DFT results

With PBE0, we obtain for Pb₅SSe₂Te₂ (No. 160) a calculated band gap of 1.36 eV.
Calculations on the (10-11) surface of T2-MgAl2C2 (P-3m1) (10.5 Å film) with HSE06@PBE yield a calculated band gap of 2.35 eV.
Experimentally, SiO2 (phase not stated) has a band gap of 9.0 eV (300 K). Calculations on high tridymite (silica) with PBEsol0 yield a calculated band gap of 7.94 eV.
Measurements on bulk Si3N4 (amorphous) find a band gap of 5.0 eV (stoichiometric). Calculations on the β-silicon nitride(0001) surface (4.4 Å thick layer) with LDA yield a calculated band gap of 1.17 eV.